Computed values

We ran scalar-relativistic MP2 on an isolated neutral Ne–Au atom pair (lowest state found, head-on (180° c.m. scattering), c.m. energies) (remark: not checked against measurements) and found that its r_min(E = 1000 eV) is 0.528 Å and its r_min(E = 3000 eV) is 0.3611 Å.

When an isolated neutral Sc–Hg atom pair (lowest state found, head-on (180° c.m. scattering), c.m. energies) is calculated with scalar-relativistic ωB97M-V (remark: not checked against measurements), the r_min(E = 1 eV) is 2.419 Å, the r_min(E = 3 eV) is 2.116 Å, the r_min(E = 10 eV) is 1.758 Å, the r_min(E = 30 eV) is 1.443 Å, the r_min(E = 100 eV) is 1.129 Å and the r_min(E = 300 eV) is 0.876 Å.

When an isolated neutral Cu–Re atom pair (lowest state found, head-on (180° c.m. scattering), c.m. energies) is calculated with scalar-relativistic r2SCAN (remark: not checked against measurements; lacks spin-orbit coupling, which matters here), the r_min(E = 1 eV) is 1.842 Å, the r_min(E = 3 eV) is 1.741 Å, the r_min(E = 10 eV) is 1.555 Å, the r_min(E = 30 eV) is 1.332 Å and the r_min(E = 100 eV) is 1.081 Å.

When an isolated neutral Li–Hg atom pair (lowest state found, head-on (180° c.m. scattering), c.m. energies) is calculated with scalar-relativistic ωB97M-V (remark: not checked against measurements), the r_min(E = 1000 eV) is 0.3616 Å and the r_min(E = 3000 eV) is 0.2255 Å.

We ran scalar-relativistic ωB97M-V on an isolated neutral V–Zn atom pair (lowest state found, head-on (180° c.m. scattering), c.m. energies) (remark: not checked against measurements) and found that its r_min(E = 1000 eV) is 0.523 Å and its r_min(E = 3000 eV) is 0.3647 Å.

When an isolated pair of neutral Co and Te atoms (lowest electronic state found, head-on collision, by centre-of-mass energy) is calculated with scalar-relativistic PBE0 (remark: not checked against measurements), the r_min(E = 1 eV) is 1.812 Å, the r_min(E = 3 eV) is 1.731 Å, the r_min(E = 10 eV) is 1.571 Å, the r_min(E = 30 eV) is 1.363 Å, the r_min(E = 100 eV) is 1.098 Å and the r_min(E = 300 eV) is 0.863 Å.

When an isolated neutral Sb–La atom pair (lowest state found, head-on (180° c.m. scattering), c.m. energies) is calculated with scalar-relativistic r2SCAN (remark: not checked against measurements; r2SCAN's free La atom has a configuration that isn't the lowest in CCSD(T)), the r_min(E = 1 eV) is 2.170 Å, the r_min(E = 3 eV) is 2.082 Å, the r_min(E = 10 eV) is 1.892 Å, the r_min(E = 30 eV) is 1.633 Å and the r_min(E = 100 eV) is 1.304 Å.

When an isolated neutral Kr–Cs atom pair (lowest state found, head-on (180° c.m. scattering), c.m. energies) is calculated with scalar-relativistic ωB97M-V (remark: not checked against measurements), the r_min(E = 1000 eV) is 0.698 Å and the r_min(E = 3000 eV) is 0.4891 Å.

When an isolated neutral Cu–Lu atom pair (lowest state found, head-on (180° c.m. scattering), c.m. energies) is calculated with scalar-relativistic r2SCAN (remark: not checked against measurements), the r_min(E = 1000 eV) is 0.644 Å and the r_min(E = 3000 eV) is 0.4696 Å.

When an isolated pair of neutral O and Pb atoms (lowest electronic state found, head-on collision, by centre-of-mass energy) is calculated with scalar-relativistic PBE0 (remark: not checked against measurements; lacks spin-orbit coupling, which matters here), the r_min(E = 1 eV) is 1.496 Å, the r_min(E = 3 eV) is 1.452 Å, the r_min(E = 10 eV) is 1.346 Å, the r_min(E = 30 eV) is 1.186 Å and the r_min(E = 100 eV) is 0.949 Å.

We ran scalar-relativistic CCSD(T) on an isolated neutral He–As atom pair (lowest state found, head-on (180° c.m. scattering), c.m. energies) (remark: not checked against measurements) and found that its r_min(E = 1 eV) is 2.011 Å, its r_min(E = 3 eV) is 1.484 Å, its r_min(E = 10 eV) is 1.072 Å, its r_min(E = 30 eV) is 0.829 Å, its r_min(E = 100 eV) is 0.590 Å and its r_min(E = 300 eV) is 0.3882 Å.

We ran scalar-relativistic LDA on a pair of neutral Ti atoms in vacuum (lowest state found, head-on (180° c.m. scattering), c.m. energies) (remark: not checked against measurements) and found that its r_min(E = 1 eV) is 1.431 Å, its r_min(E = 3 eV) is 1.386 Å, its r_min(E = 10 eV) is 1.281 Å, its r_min(E = 30 eV) is 1.123 Å, its r_min(E = 100 eV) is 0.900 Å and its r_min(E = 300 eV) is 0.692 Å.

We ran scalar-relativistic CCSD(T) on an isolated neutral Rb–Re atom pair (lowest state found, head-on (180° c.m. scattering), c.m. energies) (remark: not checked against measurements; lacks spin-orbit coupling, which matters here) and found that its r_min(E = 10 eV) is 1.760 Å, its r_min(E = 30 eV) is 1.485 Å and its r_min(E = 100 eV) is 1.189 Å.

We ran scalar-relativistic r2SCAN on an isolated neutral Be–Na atom pair (lowest state found, head-on (180° c.m. scattering), c.m. energies) (remark: not checked against measurements) and found that its r_min(E = 1000 eV) is 0.2092 Å and its r_min(E = 3000 eV) is 0.1113 Å.

We ran scalar-relativistic PBE0 on an isolated neutral Cr–Cs atom pair (lowest state found, head-on (180° c.m. scattering), c.m. energies) (remark: not checked against measurements) and found that its r_min(E = 1000 eV) is 0.618 Å and its r_min(E = 3000 eV) is 0.4411 Å.

When an isolated neutral Ca–As atom pair (lowest state found, head-on (180° c.m. scattering), c.m. energies) is calculated with scalar-relativistic ωB97M-V (remark: not checked against measurements), the r_min(E = 1 eV) is 2.046 Å, the r_min(E = 3 eV) is 1.871 Å, the r_min(E = 10 eV) is 1.604 Å, the r_min(E = 30 eV) is 1.322 Å, the r_min(E = 100 eV) is 1.032 Å and the r_min(E = 300 eV) is 0.767 Å.

We ran scalar-relativistic Hartree-Fock on an isolated neutral Ge–Pd atom pair (lowest state found, head-on (180° c.m. scattering), c.m. energies) (remark: not checked against measurements) and found that its r_min(E = 1 eV) is 1.891 Å, its r_min(E = 3 eV) is 1.778 Å, its r_min(E = 10 eV) is 1.574 Å, its r_min(E = 30 eV) is 1.356 Å, its r_min(E = 100 eV) is 1.108 Å and its r_min(E = 300 eV) is 0.870 Å.

We ran scalar-relativistic PBE0 on an isolated neutral Al–Cs atom pair (lowest state found, head-on (180° c.m. scattering), c.m. energies) (remark: not checked against measurements) and found that its r_min(E = 1 eV) is 2.362 Å, its r_min(E = 3 eV) is 2.117 Å, its r_min(E = 10 eV) is 1.779 Å, its r_min(E = 30 eV) is 1.458 Å, its r_min(E = 100 eV) is 1.095 Å and its r_min(E = 300 eV) is 0.804 Å.

When an isolated neutral F–Ar atom pair (lowest state found, head-on (180° c.m. scattering), c.m. energies) is calculated with scalar-relativistic ωB97M-V (remark: not checked against measurements), the r_min(E = 1000 eV) is 0.3593 Å and the r_min(E = 3000 eV) is 0.2202 Å.

We ran scalar-relativistic LDA on an isolated pair of neutral Ga and Sb atoms (lowest electronic state found, head-on collision, by centre-of-mass energy) (remark: not checked against measurements) and found that its r_min(E = 1000 eV) is 0.642 Å and its r_min(E = 3000 eV) is 0.4603 Å.

When an isolated neutral Be–Ga atom pair (lowest state found, head-on (180° c.m. scattering), c.m. energies) is calculated with scalar-relativistic MP2 (remark: not checked against measurements), the r_min(E = 1000 eV) is 0.3024 Å and the r_min(E = 3000 eV) is 0.1835 Å.

We ran scalar-relativistic CCSD(T) on an isolated neutral Ni–Zn atom pair (lowest state found, head-on (180° c.m. scattering), c.m. energies) (remark: not checked against measurements) and found that its r_min(E = 1 eV) is 1.870 Å, its r_min(E = 3 eV) is 1.698 Å, its r_min(E = 10 eV) is 1.458 Å, its r_min(E = 30 eV) is 1.233 Å, its r_min(E = 100 eV) is 0.982 Å and its r_min(E = 300 eV) is 0.763 Å.

We ran scalar-relativistic ωB97M-V on an isolated neutral He–Ne atom pair (lowest state found, head-on (180° c.m. scattering), c.m. energies) (remark: the same calculation in r2SCAN missed its lab check on noble gases' repulsion below 80 eV) and found that its r_min(E = 1 eV) is 1.545 Å, its r_min(E = 3 eV) is 1.293 Å, its r_min(E = 10 eV) is 1.007 Å, its r_min(E = 30 eV) is 0.715 Å, its r_min(E = 100 eV) is 0.4139 Å and its r_min(E = 300 eV) is 0.2607 Å.

When an isolated neutral Sr–Ba atom pair (lowest state found, head-on (180° c.m. scattering), c.m. energies) is calculated with scalar-relativistic PBE0 (remark: not checked against measurements), the r_min(E = 1 eV) is 2.866 Å, the r_min(E = 3 eV) is 2.404 Å, the r_min(E = 10 eV) is 1.999 Å, the r_min(E = 30 eV) is 1.652 Å, the r_min(E = 100 eV) is 1.287 Å and the r_min(E = 300 eV) is 0.977 Å.